| compound | space group | case | functional | remark | result |
|---|---|---|---|---|---|
| hydroxylated (-111) facet of m-HfO$_2$ bearing 2.3 terminal and 2.3 bridging OH groups plus 2.3 adsorbed H$_2$O per nm² | - | C atom (bonded to 3 H and C) of intact adsorbed acetic acid, surface coverage 0.76 nm⁻² | r2SCAN+rVV10 | at best metastable, as a reacted form is lower | d_C-H 1.09 Å; C-C bond distance 1.49 Å; height above the topmost non-hydrogen atom of the adsorbate-free surface 2.5 Å |
| alpha-alumina | R-3c | Hf–vacancy defect pair (Hf$_{Al}$–v$_{O}$), charge -2, spin 1/2, about C1 symmetry, nucleus: Al with 3 O at 1.92 to 2.08 Å, 2.63 Å from the atom with the most spin | DD-PBE0 on HSE06 geometries | - | ²⁷Al C$_Q$ -13.0 MHz; spin-up minus spin-down electron count in the atom's Voronoi cell 0.157 electrons |